Computed values

[B3LYP-D4/C-PCM] INT1 for aqueous HF₂⁻/NH₄⁺-mediated Si–N cleavage in Si(CH₃)(NH₂)₂–NHSiH₃ (SiCN cluster model), 3 further explicit waters, etchant at 1 mol/L, its parts already together, associative path; at this point: adduct: Si-N distance (bond to the leaving group) = 1.744 Å, Si-F distance (new bond) = 1.745 Å, angle between the new bond and the bond to the leaving group = 90 degrees
[r²SCAN + T-matrix] alpha-Ga₂O₃ in No. 167, Feᵢ defect, net charge: +2, number of unpaired electrons: 4 (remark: not checked against measurements; the defect's scattering is probably a little low; a charged defect's resonance can depend on the cell's size; leaves out scattering by the defect's spin or reorientation): lowest resonant phonon-scattering frequency (sharp or broad, from the scattering phase shifts) = 2.7 THz
[ωB97M-V//ωB97X-D3(BJ)] the gas-phase dissociation PtCl2(tmeda)⁺ → PtCl2⁺ + tmeda, tmeda: tetramethylethylenediamine (remark: not checked against measurements): dissociation energy at 0 K = 6.27 eV
[r²SCAN-D4//ωB97X-D3(BJ)] gas-phase ligand exchange between MoH(O)₂Br and AlH₃ to form MoH₂(O)₂ and AlH₂Br (remark: not checked against measurements): transition-state enthalpy at 298 K (relative to the separated reactants, singlet path, step 2 of 2) = -121.8 kJ/mol
[DFT-r2SCAN] amorphous In-Ga-Zn oxide (In:Ga:Zn = 5:1:6), 17 non-hydroxyl O atoms (those within 4 Å of the defect) at an O vacancy holding two H (charge 0; as one H on metal and a hydroxyl; the missing O was bonded to 2 In and 1 Ga; nearest metals Ga at 1.9 Å, In at 2.3 Å, In at 2.5 Å, Zn at 3.2 Å and Zn at 3.8 Å) (remark: not checked against measurements; a learned potential made the glass; it may ionize in a larger cell): mean initial-state O 1s binding-energy shift (relative to the same atoms without the defect) = 0.06 eV
[harmonic transition-state theory on RPBE//rev-vdW-DF2] Co(CH₂CHCH₂)(CO)₃_ad → Co(CO)₃_ad + CH₂CHCH₂_ad on H-precovered CoSi₂(111) (Si-term., 8.1 H_ad/nm²), supercell area of 1.49 nm² (remark: the layer has a lower arrangement that the search missed; a lower path may have been missed; any barrier to entering the layer is left out; may be too fast, as any rise to the separated fragments isn't counted): log10 of the reaction probability per collision from the gas (300 °C, if the layer doesn't block it) = -12.1
[r²SCAN on HSE06 geometries] 2H-AlN, Be_Al–V_N pair, charge +1, spin 1/2, about Cs symmetry, nucleus: N with 4 Al at 1.84 to 1.91 Å, 1.84 Å from the atom with the most spin, mean of 2 alike (remark: in a test radical the isotropic part was over 25% off the all-electron value): isotropic ¹⁴N hyperfine coupling a = 7.16 MHz, axial ¹⁴N hyperfine coupling b (A∥ = a + 2b) = 1.71 MHz
[PBE0-D3(BJ)//ωB97X-D3(BJ)] oxidative addition Rh(CH₂CHCH₂)(CO)(g) + SiHCl₃(g) → RhH(CH₂CHCH₂)(SiCl₃)(CO)(g) (remark: the same calculation in ωB97M-V missed its lab check on transition metals' reaction enthalpies; the bond is only partly broken in the product): reaction enthalpy at 298 K = -159.9 kJ/mol